Simulation summary

## an isolated pair of neutral Sb and W atoms, lowest electronic state found, relative to the separate atoms
scalar-relativistic LDA results
remark: not checked against measurements
interaction energy (0.9 Å apart): 451.9 eV
interaction energy (1 Å apart): 285.8 eV

## surface step CH$_{2}$CHCH* + O* → CH$_{2}$CHC* + OH* on the (111) face of rhodium
optB88-vdW//rev-vdW-DF2 results
remark: not checked against measurements
reaction energy (each species adsorbed separately): 0.11 eV

## clean Ru(0001), (ethylcyclopentadienyl)(pyrrolyl)ruthenium adsorbed on a full inhibitor layer of aniline (bound by aniline → C6H6N* + ½ H2; 1.9 per nm²), less one molecule per cell,, cell footprint 1.57 nm², gas pressure set to 10 Pa
transition-state theory on optB88-vdW//r2SCAN+rVV10 results
remark: not checked against measurements; with estimated vibrations
log10 of the equilibrium fractional coverage by the intact molecule, ignoring reactions (250 °C): 0.0

## CF$_{3}$C(O)CC(O)O* on Cu(111)
rev-vdW-DF2 results
remark: this method missed its lab check
formation energy (against H2O(g), CH4(g), HF(g) and H2(g)): 8.31 eV

## bare RuAl(110), surface Ru atom (bonded to 6 Al and 4 Ru, and to Zr of the adsorbate; 0.2 Å below the adsorbate-free surface's top heavy atom) beside intact adsorbed ZrCl4, coverage 1.00 per nm²
RPBE ΔSCF on r2SCAN+rVV10 geometries results
remark: its lab check passed, but had no case like this
core-level Ru 3d5/2 binding-energy shift (relative to the substrate's own line): 0.27 eV

## AlN (wurtzite), Ca content 8.33% and Zr content 8.33% of cation sites, (0001) film, equibiaxial strain 0%, one SQS realization, cell contents Al$_{40}$Ca$_{4}$Zr$_{4}$N$_{48}$
r2SCAN+rVV10 results
density: 3.505 g/cm³
effective polar phonon frequency (perpendicular to c): 611 cm-1
effective polar phonon frequency (along c): 534 cm-1

## chlorine atom adsorbed on the (111) surface of iridium, Cl at its most stable site, 1.7 atoms/nm²
BEEF-vdW on rescaled rev-vdW-DF2 geometries results
remark: the same calculation in rev-vdW-DF2 missed its lab check on pure metals
adsorption energy (Cl taken from gaseous HCl minus ½ H2, negative if exothermic): -0.68 eV

## gas-phase reaction Al(CH3CH(CH3)O)(N(CH3)2)2 → Al(N(CH3)2)2(CH3CHO) + CH3
optB88-vdW//PBE0-D3(BJ) results
remark: not checked against measurements
reaction enthalpy at 298 K: 336.7 kJ/mol

## one added water molecule (whole or as two hydroxyls) in amorphous Ga2O3, at a site beside a void where it rests at charge 0 as a whole molecule, with O bonded to Ga at 2.20 Å
HISS results
remark: a learned potential made the glass; not checked against measurements, and a related check on crystals missed; one site in one model
energy as two hydroxyls less that as the whole molecule: -0.04 eV

## first intermediate in the aqueous cleavage of the Si-O bond of Si(OSiH3)F2-OSiH3 (a cluster model of SiO2) by F⁻, 3 further explicit waters, etchant at 1 mol/L, associative path; at this point: adduct
ωB97M-V/SMD//B3LYP-D4 results
Si-O Wiberg bond order (bond to the leaving group): 0.66
intrinsic atomic orbital charge on the central Si: 1.99 e
intrinsic atomic orbital charge on the leaving O: -1.01 e

## gas-phase reaction PH2Me → PH + CH4
transition-state theory on ωB97M(2)//PBE0-D3(BJ) results
remark: not checked against measurements; the program warned about an electronic state; the products need a change of spin
log10 of the high-pressure rate constant in s⁻¹ (200 °C): -15.0
log10 of the high-pressure rate constant in s⁻¹ (300 °C): -9.9
log10 of the high-pressure rate constant in s⁻¹ (400 °C): -6.3

## hydrogen-terminated silicon (100)-(2×1) with one hydrogen atom at each end of every dimer, loss peak (mostly the Si-H stretch of SiH bonded to three Si) in the infrared difference spectrum (after less before, reacting groups only, field normal to the surface, 20 cm-1 line width) of the step Si-H* + SiMe3(NMe2) → Si-SiMe3* + HNMe2, computational cell 1.2 nm² in area
r2SCAN+rVV10 results
remark: the product may have lower forms
harmonic wavenumber: 2156 cm-1

## amorphous In-Ga-Zn oxide (In:Ga:Zn = 2:1:1), O atom (bonded to 2 In and 2 Zn; 3.90 Å from the defect) at an O vacancy holding two H (charge +2; as one H on metal and a hydroxyl; the missing O was bonded to 2 In and 2 Zn; nearest metals Zn at 1.9 Å, In at 2.2 Å, In at 2.2 Å, Zn at 2.6 Å and Zn at 3.5 Å)
HSE06 on r2SCAN geometries results
remark: such values missed their lab check; a learned potential made the glass
quadrupole coupling C_Q of ¹⁷O: 1.82 MHz

## free-standing (101) slab of monoclinic (P21/c) HfO$_{2}$ with 5 cation layers, pristine surface
r2SCAN+rVV10 results
remark: not checked against measurements
spacing between cation layers 1 and 2 (counted from the face with the higher vacuum level): 1.340 Å
spacing between cation layers 2 and 3 (counted from the face with the higher vacuum level): 1.861 Å
spacing between cation layers 3 and 4 (counted from the face with the higher vacuum level): 2.051 Å
spacing between cation layers 4 and 5 (counted from the face with the higher vacuum level): 1.130 Å

## AlN(0001), with three F for every four top Al atoms, etch step *AlF2 + HCl(g) → *AlF2-Cl + H (on 1 N) (HCl splitting its H-Cl bond), periodic surface cell, 1.00 nm² in area
rev-vdW-DF2//r2SCAN+rVV10 results
remark: not checked against measurements; other bonds change too; the polar slab has an unscreened field; the product isn't quite the equation's
reaction energy (from the separated reactants to the product): -0.48 eV

## low quartz (silicon dioxide), hydrogen–gallium complex (H$_{\mathrm{i}}$–Ga$_{\mathrm{Si}}$), charge -1, spin 1/2, about C1 symmetry, nucleus: H with 1 O at 0.98 Å, part of the defect, 2.51 Å from the atom with the most spin
HSE results
remark: this charge is never the stable one
principal ¹H hyperfine value (smallest in size): -0.82 MHz
principal ¹H hyperfine value (middle in size): -2.72 MHz
principal ¹H hyperfine value (largest in size): 3.65 MHz